formula & space group & system & theory & remark & result \\
\hline
amorphous indium gallium zinc oxide with an atomic ratio of In:Ga:Zn = 10:1:1 & - & O atom (bonded to 3 In; 3.97 Å from the defect) at interstitial H (charge +1; as a hydroxyl; nearest metals In at 2.5 Å, In at 2.6 Å, In at 2.6 Å, In at 2.8 Å and In at 3.1 Å) & HSE06 on r2SCAN geometries & such values missed their lab check; a learned potential made the glass; includes a lasting rearrangement of the glass & C_Q (e²qQ/h) of ¹⁷O 5.44 MHz \\
interstitial Bi in a-SiN:H with 20 at.% H & - & charge q = -1, EF − E_VBM = Eg/2, mean of the per-cell minimum-energy sites & DD-PBE0 on r2SCAN geometries & not checked against measurements; the glass is a bond-switching model; the guest binds to a flaw of the glass in some cells & solution energy relative to a free bismuth atom 0.18 eV \\
amorphous Ga-Zn oxide (Ga:Zn = 2:1) & - & O atom (neighbours Ga at 1.80 Å (which has 4 O), Zn at 1.92 Å (4 O), Zn at 1.93 Å (5 O)), defect-free, quenched sample 2, 1 eV broadening, energy scale calibrated to ZnO's measured peak & r2SCAN with half a core hole & not checked against measurements; a learned potential made the glass & O K-edge absorption cross section at the 1st of 2 peaks 1.20 Mb; oxygen K-edge photoabsorption cross section at peak 2 of 2 0.41 Mb \\
bilayer of a-HfO2 on top of a-In2O3 & - & In atom (bonded to 5 O at 2.17 to 2.27 Å and 1 N at 2.20 Å; bonded to the added N; 2.1 Å into the amorphous In2O3 from the interface) at an O vacancy with added N (charge -1; at the interface) in a stack & HSE06 ΔSCF & atoms' shifts narrowly missed their lab check; one small model of the interface & In 3d chemical shift from the average binding energy in the bulk-like region of the amorphous In2O3 in the absence of the defect -1.01 eV \\
pristine Cu(100) & - & Ti atom (in C6H18N3Ti; bonded to 3 N, and to 3 Cu of the surface) of the adsorbed product of the step Ti(NMe2)4 → Ti(NMe2)3* + NMe2*, coverage 0.99 × 10¹⁴ cm⁻² & RPBE ΔSCF on r2SCAN+rVV10 geometries & not checked against measurements; the product may have lower forms; less sure for a transition metal in a compound & core-level Ti 2p3/2 binding-energy shift (relative to Ti bonded to 4 N in gaseous Ti(NMe2)4, after adding the adsorbate-free surface's work function) -0.96 eV \\
ZB indium monophosphide & - & Re_In, most stable geometry for each charge state & r²SCAN & - & (+/2+) level relative to the valence band maximum 0.08 eV; pressure coefficient of the (+2/+1) transition level relative to the valence band maximum -29 meV/GPa; pressure coefficient of the depth of the (+2/+1) charge transition level below the conduction band edge 115 meV/GPa \\
monoclinic HfO2(-111), hydroxylated with 2.3 singly coordinated (terminal) OH and 2.3 bridging OH per nm² & - & ordered monolayer of the silanetriol C8H20O3Si (O-H* + R-Si(OH)3 → O-Si(OH)2R* + H2O, R = octyl), surface density 4.58 molecules per nm², 2 in each cell & optB88-vdW on rev-vdW-DF2 geometries & not checked against measurements; the silanes aren't cross-linked & energy change per molecule on reaction of the gas with the uncoated surface (negative if energy is released) -1.94 eV \\
pristine Pt(111) & - & ordered monolayer of the carboxylic acid C5H10O2 (R-COOH → RCOO* + ½ H2, R = butyl) & r2SCAN+rVV10 on rev-vdW-DF2 geometries & this kind of calculation missed its lab check & most stable coverage by energy per molecule (among 3.75, 4.28 and 5) 4.28 molecules/nm² \\
reaction Zn(iPr-amd)(C2H5)* → Zn(iPr-amd)* + C2H5* on Co(0001) & - & iPr-amd: N,N'-diisopropylacetamidinate & harmonic transition-state theory on r2SCAN+rVV10//rev-vdW-DF2 & the same calculation in rev-vdW-DF2 missed its lab check on barriers & log10 k_fwd (s⁻¹) at 200 °C 8.0; log10 k_fwd (s⁻¹) at 300 °C 8.7; log10 k_fwd (s⁻¹) at 400 °C 9.2; base-10 logarithm of the per-site reverse rate constant in s⁻¹ at 300 °C and unit coverages 5.7; reactive sticking coefficient at 300 °C (log10) 0.0 \\
initially clean α-MoO3(010) surface after adsorption of 3.1 HCl molecules per nm² & - & simulation cell with a 1.29 nm² cross-section parallel to the surface & r2SCAN+rVV10 & a rebuilt layer, which a real surface needn't reach; from a provisional projection; the slab may be too thin & average ICOHP per intact Mo–O backbond prior to modification, for raised surface Mo coordinated to 3 added Cl -9.18 eV; mean post-modification ICOHP of the unbroken back bonds to oxygen for a lifted surface molybdenum atom bonded to 3 of the added chlorine atoms -2.60 eV \\
the reaction RuF5* → RuF4* + F* on Ru/Si-terminated CsCl-type RuSi(110) precovered with 16.5 Ru per nm² & - & 0.97 nm² cell & harmonic transition-state theory on RPBE//rev-vdW-DF2 & may be too fast, as any rise to the separated fragments isn't counted & reactive sticking coefficient at 300 °C (log10) 0.0 \\
amorphous ternary oxide containing indium and gallium in a mole ratio of 2 to 1 & - & O atom (neighbours Ga at 1.86 Å (which has 4 O), In at 2.17 Å (5 O), In at 2.22 Å (7 O), In at 2.41 Å (7 O)), defect-free, melt-quenched sample 4, broadened by 1 eV, energy scale aligned to the experimental peak of ZnO & r2SCAN with half a core hole & such values missed their lab check; a learned potential made the glass & photon energy at which the O K-edge absorption cross section first reaches 0.25 Mb 531.96 eV; intensity-weighted mean energy of the O K-edge absorption (528–548 eV) 538.65 eV; E_peak (O K-edge XAS, peak 1 of 2) 533.6 eV; energy of the 2nd of 2 maxima in the oxygen K-edge X-ray absorption spectrum 538.6 eV \\
HfZrO4 & Pc & Ga on Hf's site next to interstitial H, polar orthorhombic phase, Hf and Zr in alternate (001) planes, charge +1, spin 1/2, about C1 symmetry, nucleus: O with 2 Hf at 2.10 to 2.18 Å, 1 Zr at 2.25 Å and 1 O at 2.27 Å, 2.27 Å from the atom with the most spin & HSE06 & a lower, rearranged state exists & oxygen-17 hyperfine interaction tensor eigenvalue closest to zero 2.88 MHz; ¹⁷O A-tensor eigenvalue of intermediate magnitude 4.15 MHz; ¹⁷O principal hyperfine coupling constant (largest in magnitude) -182 MHz; A_iso^core(¹⁷O) 53.3 MHz \\
the reaction Pt(CH3)2(CO)2* → Pt(CH3)2(CO)* + CO* on Si-terminated PtSi(011) (axes b < a < c) precovered with 3.8 CH3 per nm² & - & 1.58 nm² cell & harmonic transition-state theory on optB88-vdW//rev-vdW-DF2 & the same calculation in rev-vdW-DF2 missed its lab check on clean surfaces' barriers; may be too fast, as any rise to the separated fragments isn't counted & log10 k_fwd (s⁻¹) at 200 °C 11.5; log10 k_fwd (s⁻¹) at 300 °C 11.8; log10 k_fwd (s⁻¹) at 400 °C 12.1; log10 of the reactive sticking coefficient at 300 °C, neglecting site blocking by the layer 0.0 \\
a free-standing (-111) film of 6 cation layers cut from monoclinic (P21/c) Hf0.5Zr0.5O2 & - & Hf and Zr in alternate planes, bare, doped with 2 Dy for Hf and 1 O vacancy per 44 Å² cell, dopants in the outermost cation layer & one-shot HSE06 on r2SCAN+rVV10 orbitals and geometries & not checked against measurements & Dy incorporation energy per Dy (bixbyite Dy2O3 in, monoclinic HfO2 out) -0.335 eV per Dy \\
bare β-Ga2O3(010) & - & ordered monolayer of the sulfonic acid C6H6O3S (R-SO3H → RSO3* + H*, R = phenyl, H* on a surface anion), 2.91 molecules per nm², 2 per cell & rev-vdW-DF2 & not checked against measurements; the uncoated surface has a lower, rebuilt form & energy change per molecule on reaction of the gas with the uncoated surface (negative if energy is released) -3.08 eV; grafting energy per unit area from the vapour onto the ungrafted surface (negative = favourable) -9.0 eV/nm² \\
layered hexagonal (held flat) GaN with Li on 8.33% of the cation sites and Zr on 16.7% of the cation sites & - & stress-free, one quasi-random Ga36Zr8Li4N48 cell & LDA & not checked against measurements & relative energy with respect to the wurtzite phase 246.8 meV per formula unit \\
hafnium(IV) silicate (HfSiO4) & I4_1/amd & (Al_Si–Ti_Hf) defect complex, most stable geometry for each charge state & r²SCAN & the supercell may bias an open shell's anisotropy; not checked against measurements & minimum principal component of the elastic dipole tensor, charge state +1, Fermi level at the valence band maximum (positive for expansion) -5.5 eV; elastic dipole P_mid (intermediate eigenvalue, positive for outward expansion of the crystal), charge +1, EF = VBM -3.2 eV; largest eigenvalue of the defect force-dipole tensor at charge +1, with the Fermi level at the valence band edge (positive when the defect expands the lattice) 5.2 eV \\
the gas-phase oxidative addition W(CO)5 + H2S → WH(SH)(CO)5 & - & - & ωB97X-D3(BJ) & the path may end in a higher isomer of the product & Hirshfeld charge on W in the product 0.06 e \\
substitutional N on an O site near the amorphous SiO2/amorphous InGaZnO4 interface & - & at a depth of 6.5 Å in amorphous InGaZnO4 from interface 1, with 1 Ga, 1 In and 1 Zn nearest neighbors & HSE06 & one site in one model; this method missed its lab check & isotropic 14N hyperfine splitting constant of the atom bearing the most spin density, in the 0 charge state 28.5 MHz \\
CuAu-I ordered In0.5Ga0.5As & P-4m2 & Hg_Ga, In and Ga in alternate (001) planes (the real alloy is mostly random), charge -1, atom: In with 4 As at 2.59 to 2.64 Å, 4.2 Å from the defect & r²SCAN & - & net Bader charge on In in the ground state 0.70 e; Bader charge difference Δq of In (defective minus pristine crystal) -0.01 e \\
polar orthorhombic Hf0.5Zr0.5O2 (space group Pca2_1) with 6.25% of the cations replaced by Y and 6.25% by Ta & - & (001) film, 0% biaxial strain, Hf14Zr14Y2Ta2O64 SQS cell, homogeneous polarization switching via the tetragonal phase & PBEsol & the same calculation in r2SCAN+rVV10 missed its lab check; real films switch at far lower fields & intrinsic Ec from the steepest slope of the path (forward) 13.7 MV/cm; intrinsic switching field from the maximum slope of the energy path, backward 11.7 MV/cm \\
wurtzite aluminium nitride & - & Cr_Al, charge 0, spin 3/2, about Cs symmetry, nucleus: Al with 4 N at 1.85 to 1.90 Å, 3.15 Å from the atom with the most spin, mean of 2 alike & DD-PBE0 on HSE06 geometries & - & quadrupole coupling constant CQ(²⁷Al) 1.96 MHz; net unpaired spin inside the atomic Voronoi polyhedron 0.014 electrons \\
TaCl adsorbed on the Si-terminated TaSi2(10-12) surface pre-covered by 5.2 Cl nm⁻² & - & 1.53 nm² of surface per periodic cell & rev-vdW-DF2 & this method missed its lab check on clean surfaces; the layer rearranges into a higher form than its reference, and a lower one may exist & formation energy, ΔE_form, using solid Ta, HCl gas and H2 gas as references -1.32 eV; adsorption energy penalty vs. the clean surface (positive = weaker binding) 0.36 eV \\